Calculated properties

With DFT-PBEsol, we obtain for norsethite MgBaC$_2$O$_6$ (R-3c) an electron effective mass m* of 1.12 m_e.
Calculations on rhombohedral EuCO$_3$ (R3m) (lattice parameters set to BaCO$_3$ values) with DFT-HSE06 yield a net spin moment of 1.40 μB per atom.
With DFT-PBE, we obtain for vacancy-ordered double perovskite ZrRb$_2$Cl$_6$ (Fm-3m) a calculated smallest valence-to-conduction band gap at the same k-point of 3.638 eV.
Calculations on Fe2CoZn (P4/mmm) with PET-OMat-S (machine-learned potential) yield an elastic tensor component C$_{44}$ of 103.0 GPa and a Poisson's ratio (Voigt–Reuss–Hill average) of 0.314.
With DFT (LDA), we obtain for AlBN2 (P-6m2) (remark: without LO-TO splitting) a highest Γ-point phonon frequency of 1257 1/cm.
Calculations on orthorhombic BiBa$_4$Sb (Cmcm) with DFT-PBE yield a V/N of 45.5 Å³/atom.
With rigid-ion Morse (force field), we obtain for rhombohedral TiAl$_2$BaO$_6$ (R32) a V/N of 11.2 Å³/atom.
Calculations on rhombohedral WZrN$_2$ (R-3m) with DFT-PBEsol yield a volumetric mass density of 11.67 g cm⁻³, a ⟨d$_{NN}$⟩ of 2.194 Å, a unit-cell edge length a of 3.146 Å, a unit-cell parameter c of 15.09 Å and a W-site bond length averaged over the 6 nearest neighbours of 2.178 Å.
With DFT (LDA), we obtain for cubic BiInIr (F-43m) a D(E) averaged from about 0.2 eV below to about 0.2 eV above E$_F$ of 0.445 states/eV per atom and a Fermi-surface average of v$_F$ of 6.976 10⁵ m/s.
Calculations on trigonal Sn$_2$CdAu (P-3m1) (under biaxial strain of +1.5% in the (10-10) plane) with DFT-r2SCAN yield a calculated bandgap energy of 0.00 eV.
Calculations on a sheet of WSSe (in-plane ε$_{xx}$ = ε$_{yy}$ = -1%) with GFN1-xTB (tight binding) yield a minimum optical phonon frequency ω$_{min}$ at the Γ point (imaginary modes negative) of 214.6 1/cm.
With DFT-PBEsol, we obtain for monoclinic PdPt$_2$IrSi$_4$ (Pm) (-1.5% [010] uniaxial strain) a V/N of 14.5 Å³/atom.
Calculations on rhombohedral GeBi$_2$As$_2$I$_2$ (R-3m) with rev-vdW-DF2 yield a V/N of 30.3 Å³/atom.
With DFT (LDA), we obtain for tetragonal Ni$_2$Fe$_3$Cr$_3$C$_2$ (P-4m2) a D(E) averaged from about 0.2 eV below to about 0.2 eV above E$_F$ of 1.277 states/eV per atom, a degree of spin polarisation around E$_F$ of -16.72 % and a largest local magnetic moment (spin contribution) of 1.466 μB.
Calculations on Ruddlesden–Popper TiLaLiO$_4$ (under biaxial strain of -0.75% in the (001) plane) with DFT-HSE06 yield a calculated bandgap energy of 3.94 eV.
Calculations on trigonal ReNbS$_2$Se$_2$ (P3m1) with rev-vdW-DF2 yield a net spin moment of 0.04 μB per atom.